First-principles data

formula; space group; theory; remark; heat of formation [eV/atom]
CsRbGeBrCl3; #44; r²SCAN; -; -1.65
Au3AlGa2Se6; #12; PBEsol; -; -0.32
Zr2NbTe2; I4/mmm; rVV10; -; -0.60
ZrWSi; Ima2; GAM; -; -0.73
TaBrCl; #156; RPA@r2SCAN; doubtful: the cells may be in different spin or electronic states, so their differences needn't come from the stated change; -0.79
SrAg2Te2; I4/mmm; LDA; -; -0.67
SrGeAs2O8; #12; PBEsol; -; -1.77
Ca2La2Ru; #123; optB88-vdW; -; -0.13
LaSc3O6; #146; HSE06; doubtful: it includes the strain energy of another functional's geometry; -3.66
SrLaPt2As2; #164; HSE06; doubtful: it includes the strain energy of another functional's geometry; -1.35
Pt5Cu; #189; HSE06; -; 0.00
Y3MoO6; R-3; r²SCAN; -; -3.34
HfIr2Cu; #123; MACE-MPA-0 (machine-learned potential); -; -0.64
BeHgMgSe3; #44; r2SCAN-L; doubtful: it includes the strain energy of another functional's geometry; -0.74
Li3SbSe2S2; #42; r2SCAN+D3(BJ); -; -0.98
Li2Pd3Zn; #123; HSE06; -; -0.63
CdPbSSe; #160; mBEEF; doubtful: it includes the strain energy of another functional's geometry; -0.53
HHgOF; #62; r²SCAN; -; -1.06
Y2SbSe; #166; mBEEF; -; -1.60
CrB3; #166; PET-OMat-S (machine-learned potential); -; -0.26
wurtzite-stannite Cu2CdGeS4; #31; HSE06; -; -0.55
NaAlNH; #186; HSE06; -; -0.72
InGa3BSb5; #160; r²SCAN; -; 0.01
BaBiO3; P-1; SevenNet-l3i5 (machine-learned potential); -; -1.82